Simulation summary

An ordered monolayer of the carboxylic acid C9H18O2 (R-COOH → RCOO* + ½ H2, R = octyl) on adsorbate-free W(110) surface (2-molecule cell, 4.04 molecules/nm²) was studied in rev-vdW-DF2 (remark: not checked against measurements), where its bare-substrate work function equals 5.07 eV.

Within optB88-vdW on rev-vdW-DF2 geometries, an ordered monolayer of the thiol C6H6S (R-SH → RS* + ½ H2, R = phenyl) on bare Ag(111) (3.47 molecules per nm², 1 per cell) (remark: not checked against measurements; noisy by about 0.05 eV) is found to have a bare-substrate work function of 4.82 eV.

An ordered monolayer of the amine C4H11N (R-NH2 → RNH2*, R = butyl) on adsorbate-free Cu(111) surface (2-molecule cell, 5.21 molecules/nm²) was studied in BEEF-vdW on rev-vdW-DF2 geometries (remark: not checked against measurements), where its bare-substrate work function equals 4.99 eV.

Within optB88-vdW on rev-vdW-DF2 geometries, an ordered monolayer of the thiol C4H10S (R-SH → RS* + ½ H2, R = butyl) on adsorbate-free Au(111) surface (2-molecule cell, 3.92 molecules/nm²) (remark: not checked against measurements; noisy by about 0.05 eV; without the herringbone reconstruction) is found to have a bare-substrate work function of 5.51 eV.